Task: estimate the HSE result for Mo on Pb's site in Pb2ZrTiO6 (R3m) (on the 3a site with 9 O neighbours at a mean 2.77 Å, with the pure elements as reservoirs) (remark: a lower state may be missing; a hybrid suits this metal reservoir poorly; not checked against measurements).
Answer: E_f(q = -2, EF = E_VBM) 7.99 eV and E_f(q = -4, EF = E_VBM) 14.84 eV